Crystal & Symmetry & System & Theory & Remark & Result \\
\hline
In-Ga-Zn oxide (amorphous, 2:1:3 metal atomic ratio) & - & In atom (neighbours O at 2.10, 2.13, 2.15, 2.17 and 2.21 Å; nearest metal In at 3.20 Å; 4.49 Å from the defect) at an O vacancy with one H 2.9 Å away (charge 0; as H on metal; the missing O was bonded to 3 In; the metals nearest to the vacant site are In at 2.1 Å, In at 2.5 Å, In at 2.6 Å, Ga at 2.7 Å and Ga at 3.1 Å) & LAK on r²SCAN geometries & a learned potential made the glass; the structure isn't a minimum in HSE06; it may ionize in a larger cell; this form is never the stable one in HSE06 & net s spin on the atom (in its PAW sphere) 0.004 electrons; net p spin on the atom (in its PAW sphere) 0.000 electrons; net d spin on the atom (in its PAW sphere) 0.001 electrons \\
the reaction Ni(tmeda)Cl* + AlH(CH3)2Cl* → NiH(tmeda)Cl* + Al(CH3)2Cl* on Al-terminated Ni2Al3(10-11) & - & tmeda: tetramethylethylenediamine & RPBE//rev-vdW-DF2 & the barrier may be far too high, as the path may not begin at the reactant's lowest pose & activation barrier from the separately adsorbed reactants 1.41 eV \\
aqueous [Cr(C2H8NO)(OH)(H2O)4]³⁺ & - & octahedral, quartet, ligand bound by 1 alcohol OH, protonated at amine N and coordinated alcohol O; ligand, in any protonation state: ethanolamine & B3LYP-D4/C-PCM with 12 explicit outer waters & - & mean bond length from Cr to the ligand's alcohol OH 2.004 Å; mean bond length from Cr to hydroxide 1.910 Å; mean bond length from Cr to water 2.022 Å; number of hydrogen bonds donated to the outer waters 10; number of hydrogen bonds accepted from the outer waters 1 \\
reaction TiI4(g) + 3/2 Si3H8(g) → TiSi2(s) + SiI4(g) + 3 H2(g) + 3/2 SiH4(g) & - & - & RPBE//rev-vdW-DF2 & this method missed its lab check, putting depositions too far uphill & electronic reaction energy 0.18 eV; reaction free energy with each gas at 1 bar (200 °C) -1.15 eV; reaction free energy with each gas at 1 bar (300 °C) -1.40 eV; reaction free energy with each gas at 1 bar (400 °C) -1.64 eV \\
P substituting for Co at the Σ3 (112)[1-10] symmetric tilt grain boundary in fluorite CoSi2 & - & 0.96 solute atoms per nm² & RPBE & not checked against measurements & segregation energy from the same sort of site in bulk CoSi2 (negative if bound) (most stable site) -0.51 eV \\
Sn(NMe2)4 adsorbed on GaN(0001), with OH on three in four of the top Ga atoms and H2O on the rest & - & 0.95 intact molecules per nm² & r²SCAN+rVV10 & the slab has an unscreened polarization field; the surface is metastable, as it has a lower form & deformation energy of the surface 0.15 eV; deformation energy of the adsorbate 0.21 eV; interaction energy of the deformed adsorbate and surface -1.34 eV; nonlocal dispersion term of the adsorption energy -0.66 eV \\
interstitial O near the interface of orthorhombic Hf0.5Zr0.5O2(100) on amorphous SiO2 & - & 4.8 Å into the amorphous SiO2 from interface 1, bonded to 2 Si at charge 0, bonded to 2 Si at charge -2 & HSE06 & one site in one model; the defect moves or rebonds away from this site; its depth differs with its charge & net spin moment (charge state -1) 1 μB; length of the O atom's shortest bond, to Si (charge state -1) 1.597 Å; intrinsic atomic orbital (IAO) charge of the O atom (charge state -1) -0.92 e; largest Hirshfeld spin of one atom, on O (charge state -1) 0.69 μB \\
Ru(0001) with 1 ML of H in fcc sites & - & Si atom (bonded to 3 H, and to 3 Ru of the surface) of intact adsorbed SiH2, adsorbate coverage of 0.99 per nm² & RPBE ΔSCF on r²SCAN+rVV10 geometries & its lab check passed, but had no case like this; a bond of the surface opens & core-level Si 2p3/2 binding energy (from the Fermi level, calibrated to one measured line) 99.62 eV \\
niobium disilicide & P6₂22 & migration of the Ta interstitial & r2SCAN & - & magnetic moment of Ta (at the transition state) 0 μB; relaxation volume (at the transition state) 24.2 Å³; shortest Ta-Si distance (at the transition state) 2.40 Å; shortest Ta-Nb distance (at the transition state) 2.56 Å \\
aqueous TaO(OH)₂-OTaO(OH)₂ + OH⁻ reaction (Ta–O cleavage, Ta₂O₅ cluster model) & - & 3 more waters included explicitly, 1 mol dm⁻³ etchant, proceeds by hydrolysis & r²SCAN-D4/SMD//B3LYP-D4 & this method missed its lab check; the metal has fewer neighbors than in many solids, so may react far more easily than its film; the metal may hold too few waters; ωB97M-V's barriers on metals are below measured ones; forms with a further bridge, which can be much lower, were left out & Gibbs energy barrier at 25 °C (largest rise from the reactants or any minimum reached first) 49.9 kJ/mol; log10 of the Eyring rate per bond in s⁻¹ (25 °C, 1 mol/L of etchant) 4.1 \\
sapphire (aluminum oxide) & - & C–Cl defect pair (C(O)–Cl(O)), charge 0, spin 1/2, about C1 symmetry, nucleus: Al with 5 O at 1.86 to 2.08 Å and 1 C at 1.90 Å, 1.9 Å from the atom with the most spin & DD-PBE0 on HSE06 geometries & - & quadrupole coupling eQVzz/h of ²⁷Al -15.5 MHz; net spin on the atom (in its Voronoi cell) 0.018 electrons \\
O-site C with added H close to the a-HfO₂/a-InGaZn₄O₇ interface & - & distance from interface 1 into the amorphous InGaZn₄O₇: 3.7 Å & HSE06 & one site in one model; one charge is only metastable; the glass itself may hold the carrier; the passivant doesn't stay bonded at the defect; includes a wider rearrangement of the stack; an unsure charge correction; this method missed its lab check & transition level above valence band of amorphous InGaZn4O7 (+7/+5) -0.38 eV; transition level above valence band of amorphous InGaZn4O7 (+5/+3) 3.32 eV \\
a-InGaO (In:Ga = 1:5) & - & O atom (bonded to 1 In and 2 Ga at 1.86 to 2.13 Å), defect-free quenched configuration #3 & LAK on r²SCAN geometries & such values missed their lab check; a learned potential made the glass & quadrupole coupling C_Q of ¹⁷O 5.40 MHz \\
cristobalite-like germanium diselenide & I-42d & I at the Se position & HSE06 & the host's gap may be too narrow; this method missed its lab check & transition level above valence band (+1/-1) 1.47 eV; transition level below conduction band (+1/-1) 0.97 eV \\
gaseous Mg(thd) & - & name: (2,2,6,6-tetramethyl-3,5-heptanedionato)magnesium & G0W0@ωB97X-D3(BJ)//ωB97X-D3(BJ) & not checked against measurements & binding energy of occupied level 13 (counted from the highest, with levels of like energy grouped) 14.9 eV; binding energy of occupied level 14 (counted from the highest, with levels of like energy grouped) 15.2 eV; binding energy of occupied level 15 (counted from the highest, with levels of like energy grouped) 15.8 eV; binding energy of occupied level 16 (counted from the highest, with levels of like energy grouped) 16.1 eV; binding energy of occupied level 17 (counted from the highest, with levels of like energy grouped) 16.1 eV; binding energy of occupied level 18 (counted from the highest, with levels of like energy grouped) 16.7 eV \\
(2×1)-reconstructed Si(100) surface with each dimer atom capped by a single Cl & - & etch step (*Si)2(*SiCl)SiCl + ClF(g) → (*Si)2SiClF + *SiCl2 (ClF breaking the Si-Si dimer bond), supercell cross-section 1.18 nm² & rev-vdW-DF2//r²SCAN+rVV10 & r2SCAN+rVV10 missed its lab check on barriers; a lower path may exist; for an etchant aimed at that atom, though a free one may go elsewhere & activation barrier (from the adsorbed state) 0.52 eV; transition-state energy (relative to the separated reactants) 0.30 eV; overall barrier (largest rise from any state to a later one) 0.52 eV \\
gas-phase dissociation Co(MeCp)(C4H6) → Co(C4H6) + MeCp & - & ligand: butadiene & ωB97M-V//ωB97X-D3(BJ) & not checked against measurements; the double hybrid and the other functionals disagree; a ground state's spin is unsure & bond dissociation energy at 0 K 3.84 eV \\
amorphous Ga-Zn oxide (Ga:Zn = 1:5) & - & O atom (bonded to 4 Zn; 3.64 Å from the defect) at interstitial H (charge +1; as a hydroxyl; nearest metals Zn at 2.3 Å, Zn at 2.5 Å, Zn at 2.5 Å, Zn at 2.6 Å and Zn at 2.7 Å) & r2SCAN & not checked against measurements; a learned potential made the glass; without the cell's charged background, about 0.2 eV higher per unit of positive charge; with the core hole its sign may differ & initial-state O 1s binding-energy shift (relative to its element's mean in the defect-free film) 0.05 eV; initial-state O 1s binding-energy shift (relative to the same atom without the defect) 0.12 eV \\
free-standing (011) slab of monoclinic (P21/c) Hf₀.₅Zr₀.₅O₂ with 8 cation layers & - & alternating planes of hafnium and zirconium, uptake of 1 NH₃ per 38 Å² cell on each face & r²SCAN+rVV10 & not checked against measurements; sensitive to the arrangement of H & effective coordination number in cation layer 7 (counted from the face with the higher vacuum level) 6.5; effective coordination number in cation layer 8 (counted from the face with the higher vacuum level) 5.8 \\
fluorinated wurtzite ZnO(10-10), with 11.9 F per nm² & - & ligand transfer F* + B(CH3)3 → CH3* + BF(CH3)2, which hands CH3 to a top Zn atom (originally bonded to 4 F and 1 O), 1.34 nm² cell & RPBE//r²SCAN+rVV10 & r2SCAN+rVV10 missed its lab check on barriers; a more strongly bound state lies off this path; the surface is metastable, as it has a lower form & overall barrier (largest rise from any state to a later one, desorption included) 1.29 eV \\
O interstitial near the interface between HfO₂/SiO₂ and Si₀.₇₅Ge₀.₂₅(001) strained to Si & - & 6.6 Å into the Si0.75Ge0.25 from interface 4, the lower (001) face of Si0.75Ge0.25 against SiO2, bonded to 2 Si at charge 0 & TASK & one site in one model; shallow levels aren't counted & stable charge across the gap of Si0.75Ge0.25 0.00 e \\
bare (110)-oriented copper surface & - & ordered monolayer of the phosphonic acid C6H7O3P (R-PO(OH)2 → RPO3H* + ½ H2, R = phenyl), grafting density 3.19 molecules/nm², 2 per simulation cell & rev-vdW-DF2 & not checked against measurements & work function of the uncoated surface 4.72 eV \\
amorphous In-Zn oxide (In:Zn = 1:2) & - & O atom (bonded to 1 In and 3 Zn; 3.86 Å from the defect) at interstitial H (charge +1; as a hydroxyl; nearest metals Zn at 2.4 Å, Zn at 2.4 Å, Zn at 2.5 Å, Zn at 2.6 Å and In at 2.6 Å) & r2SCAN & not checked against measurements; a learned potential made the glass; without the cell's charged background, about 0.2 eV higher per unit of positive charge; with the core hole its sign may differ & initial-state O 1s binding-energy shift (relative to its element's mean in the defect-free film) 0.09 eV; initial-state O 1s binding-energy shift (relative to the same atom without the defect) 0.07 eV \\
scandium & P6₃/mmc & (11-20) cleavage, bulk interplanar distance at the cut d = 1.67 Å & r2SCAN & a lower, probably false magnetic state was set aside & rigid separation energy (at a rigid opening of 0.15 Å) 0.038 J/m²; rigid separation energy (at a rigid opening of 0.3 Å) 0.138 J/m²; rigid separation energy (at a rigid opening of 0.45 Å) 0.278 J/m²; rigid separation energy (at a rigid opening of 0.6 Å) 0.442 J/m²; rigid separation energy (at a rigid opening of 0.8 Å) 0.678 J/m²; rigid separation energy (at a rigid opening of 0.9 Å) 0.799 J/m² \\
In-Ga-Zn oxide (amorphous, 1:4:1 metal atomic ratio) & - & O atom (bonded to 2 Ga and 1 Zn; 3.43 Å from the defect) at interstitial H (charge -1; as H on metal; nearest metals Zn at 1.7 Å, In at 1.8 Å, Ga at 2.8 Å, Ga at 2.9 Å and Ga at 3.4 Å) & HSE06 on r²SCAN geometries & such values missed their lab check; a learned potential made the glass; usually not the lowest form at this charge & quadrupole coupling C_Q of ¹⁷O 5.45 MHz \\
wurtzite ZnO with Li on 8.33% of the cation sites and Y on 8.33% of the cation sites & - & stress-free, one quasi-random Zn40Li4Y4O48 cell & LDA & the same calculation in r2SCAN+rVV10 missed its lab check & optical permittivity perpendicular to c 4.61; optical permittivity along c 4.65 \\
amorphous Ga-Zn oxide (Ga:Zn = 5:1) & - & Ga atom (bonded to 5 O; 3.98 Å from the defect) at interstitial H (charge -1; as a hydroxyl; nearest metals Zn at 2.3 Å, Ga at 2.3 Å, Ga at 2.4 Å, Ga at 2.7 Å and Ga at 3.0 Å) & r2SCAN & such values missed their lab check; a learned potential made the glass; metals trap two of the electrons; includes a lasting rearrangement of the glass & quadrupole coupling C_Q of ⁷¹Ga 9.3 MHz; field-gradient asymmetry η 0.61 \\
O vacancy with added F near the interface of amorphous Al₂O₃ on monolayer WSe₂ & - & distance from interface 1 into the amorphous Al₂O₃: 1.7 Å & TASK & one site in one model; shallow levels aren't counted & stable charge across the gap of monolayer WSe2 1 e \\
the reaction SiCl4* → SiCl3* + Cl* on Si-terminated NiSi2(111) precovered with 15.6 Ni per nm² & - & 1.15 nm² cell & harmonic transition-state theory on rev-vdW-DF2 & this method missed its lab check on clean surfaces' barriers; DFT didn't follow the whole path & log10 of the forward rate constant in s⁻¹ (200 °C) 10.0; log10 of the forward rate constant in s⁻¹ (300 °C) 10.5; log10 of the forward rate constant in s⁻¹ (400 °C) 10.9; log10 of the backward rate constant in s⁻¹ (300 °C, per site at unit coverages) 1.3; log10 of the reaction probability per collision from the gas (300 °C) 0.0 \\
an α-In2Se3-type monolayer of In2SeTe2 (Te-In-Se-In-Te from the bottom) & - & in a form that is polar, but stacked as AbBaC, on the polar form's lattice & PBEsol & not checked against measurements; the gap closes away from the polar form, so it's sensitive to the k-mesh & energy relative to the polar form 16.84 meV per 5-atom cell \\
bare (111)-oriented iridium surface & - & ordered monolayer of the amine C18H39N (R-NH2 → RNH2*, R = octadecyl), grafting density 5.24 molecules/nm², 1 per simulation cell & r²SCAN+rVV10 on rev-vdW-DF2 geometries & this kind of calculation missed its lab check; such changes were mostly too negative & change in work function on coating -3.72 eV \\
4H-SiC & P63mc & Cl on C's site next to Ti on Si's site, in its lowest form at each charge & r2SCAN & the spin is unsure; not checked against measurements & transition level above valence band (+2/+1) 1.70 eV; pressure coefficient of the transition level's height above the valence band (+2/+1) 8 meV/GPa; pressure coefficient of the transition level's depth below the conduction band (+2/+1) -6 meV/GPa \\